The point defect V$_{Ga}^{×}$ (9-fold site) in Ga$_{8}$InAg$_{6}$ (R$\bar{3}$, No. 148) (30-atom cell, from the pure elements) was studied in PET-OMAD-S (machine-learned potential), where its defect formation energy equals 0.48 eV.
The point defect C$_{i}^{×}$ in Ga$_{2}$In$_{6}$Sr (P4/mmm, No. 123) (36-atom cell, from the pure elements) was studied in r²SCAN+D3(BJ) (remark: doubtful: it includes the strain energy of another functional's geometry), where its defect formation energy equals 2.51 eV.
Within DFT (r2SCAN), the point defect V$_{Al}^{×}$ (site 5 of 6) in Al$_{6}$P$_{2}$As$_{3}$Sb (P3m1, No. 156) (48-atom cell, from the pure elements) (remark: doubtful) is found to have a defect formation energy of 3.66 eV.
Within SOGGA, the point defect v$_{V}^{×}$ (next to 1 Ti and 13 V) in V$_{7}$Ti (R$\bar{3}$m, No. 166) (32-atom cell, Ti-rich) (remark: doubtful: it includes the strain energy of another functional's geometry) is found to have a defect formation energy of 2.52 eV.
The point defect V$_{Fe}^{×}$ in BiFe$_{2}$Ba$_{3}$O$_{9}$ (P$\bar{3}$m1, No. 164) (30-atom cell, from the pure elements) was studied in DFT (PBEsol), where its defect formation energy equals 5.18 eV.
Within optPBE-vdW, the point defect V$_{Ti}^{×}$ in Co$_{3}$Ru$_{3}$WTi (P4mm, No. 99) (32-atom cell, from the pure elements) (remark: doubtful: it includes the strain energy of another functional's geometry) is found to have a defect formation energy of 3.63 eV.
Within PET-MAD-S 1.6 (machine-learned potential), the point defect H$_{i}^{×}$ in SnHf$_{4}$Ge (P4/mcc, No. 124) (24-atom cell, from the pure elements) is found to have a defect formation energy of -0.59 eV.
The point defect Ga$_{Y}^{×}$ in GaCu$_{2}$Y$_{3}$Mg$_{3}$ (P31m, No. 157) (27-atom cell, from the pure elements) was studied in PET-OMAD-S (machine-learned potential), where its defect formation energy equals 0.94 eV.
The point defect V$_{N}^{×}$ (next to 6 Ta) in Nb$_{2}$Ta$_{3}$C$_{2}$N$_{3}$ (P3m1, No. 156) (40-atom cell, from the pure elements) was studied in DFT (r2SCAN), where its defect formation energy equals 3.72 eV.
The point defect v$_{Si}^{×}$ (site 5 of 6) in Pt$_{4}$MoVSi$_{6}$ (Pm, No. 6) (24-atom cell, from the pure elements) was studied in hybrid DFT (HSE06) (remark: doubtful: it includes the strain energy of another functional's geometry), where its defect formation energy equals 3.67 eV.
Within r²SCAN+rVV10, a neutral Cl vacancy in CaH12O6Cl2 (P321) (42-atom cell, from the pure elements) (remark: doubtful: it includes the strain energy of another functional's geometry) is found to have a defect formation energy of 4.70 eV.
Within hybrid DFT (HSE06), the point defect V$_{As}^{×}$ (site 1 of 4) in Ga$_{3}$PAs$_{2}$ (Pm, No. 6) (24-atom cell, from the pure elements) (remark: doubtful: it includes the strain energy of another functional's geometry) is found to have a defect formation energy of 3.54 eV.
Within DFT (r2SCAN), the point defect V$_{P}^{×}$ (site 8 of 8) in Mo$_{3}$W$_{2}$Ta$_{3}$P$_{8}$ (Pm, No. 6) (32-atom cell, from the pure elements) is found to have a defect formation energy of 3.62 eV.
A neutral H interstitial in Ca2SnS4 (Pbam) (28-atom cell, from the pure elements) was studied in DFT (PBEsol), where its defect formation energy equals 0.53 eV.
Within DFT (r2SCAN), the point defect V$_{Cu}^{×}$ (10-fold site) in BiCu$_{3}$Ba$_{2}$O$_{6}$ (P4/mmm, No. 123) (48-atom cell, from the pure elements) is found to have a defect formation energy of 1.94 eV.
The point defect F$_{i}^{×}$ in Bi$_{3}$TlCs$_{4}$ (Pmm2, No. 25) (32-atom cell, from the pure elements) was studied in rMS-RPBEl (remark: doubtful: it includes the strain energy of another functional's geometry), where its defect formation energy equals -4.00 eV.
The point defect Ir$_{i}^{×}$ in Ir$_{2}$SrSi$_{2}$ (I4/mmm, No. 139) (25-atom cell, from the pure elements) was studied in hybrid DFT (HSE06) (remark: doubtful: it includes the strain energy of another functional's geometry), where its defect formation energy equals 2.01 eV.
Within MACE-MPA-0 (machine-learned potential), the point defect V$_{C}^{×}$ in monoclinic BaCO$_{3}$ (40-atom cell, from the pure elements) is found to have a defect formation energy of 6.62 eV.
Within DFT (r2SCAN), the point defect V$_{Mn}^{×}$ in Ga$_{2}$MnO$_{4}$ (I$\bar{4}$, No. 82) (35-atom cell, from the pure elements) is found to have a defect formation energy of 4.36 eV.
Within SevenNet-0 (machine-learned potential), a neutral Ga-on-Al antisite in MgGaAlSe3Te (P1) (35-atom cell, from the pure elements) is found to have a defect formation energy of 0.65 eV.
Within r²SCAN+D3(BJ), the point defect Al$_{Ca}^{×}$ (4-fold site) in AlZnCa$_{4}$ (P4/mmm, No. 123) (24-atom cell, from the pure elements) is found to have a defect formation energy of -0.05 eV.
Within DFT (PBEsol), the point defect V$_{Ga}^{×}$ (site 2 of 5) in Al$_{2}$Ga$_{5}$As$_{2}$Sb$_{5}$ (P1, No. 1) (28-atom cell, from the pure elements) is found to have a defect formation energy of 2.45 eV.
Within PET-OMat-S (machine-learned potential), a neutral In vacancy (next to 4 In and 8 Sc) in Sc2In3 (P4/m) (30-atom cell, Sc-rich) is found to have a defect formation energy of 1.24 eV.
A neutral Se vacancy (site 2 of 2) in Mo3VS6Se2 (Cm) (24-atom cell, from the pure elements) was studied in HSE06+D3(BJ) (remark: doubtful: it includes the strain energy of another functional's geometry), where its defect formation energy equals 3.59 eV.